Formula  Symmetry  System  Method  E_surf [J/m2]
orthorhombic La₃Si  Cmcm  (1 1 1) slab  r2SCAN  0.76
monoclinic La₁₀C₂O₃N₅  C2/m  (1 0 1) slab  r2SCAN+rVV10  0.91
Tl2WO4  C2  (110) surface  r2SCAN  0.18
monoclinic Sc₅Zr₂Ta₃Os₁₀  C2/m  (1 1 0) slab  r2SCAN  2.94
HfTi2  P6/mmm  (0001) surface  r2SCAN  2.17
hexagonal LiPdBi  P6₃/mmc  (0001) slab  r2SCAN+rVV10  0.65
tetragonal MgS  P4  (0 0 1) slab  r2SCAN  0.50
orthorhombic Pd₂GaSn₃  Pcca  (1 2 0) slab  r2SCAN  0.73
orthorhombic CdBe₂Se₃  Cmc2₁  (3 1 0) slab  r2SCAN  0.42
orthorhombic BeGeN₂  Pna2₁  (0 1 0) slab  r2SCAN  2.13
triclinic MgSn₃O₇  P1̄  (0 1 0) slab  r2SCAN  1.23
Mn23B2C4  Imm2  (011) surface  r2SCAN  1.81